Simulation summary

Na2Te (Fm-3m), (111) surface, 16.4 Å film
functional: DFT (LDA)
surface energy per unit area: 0.2 J m⁻²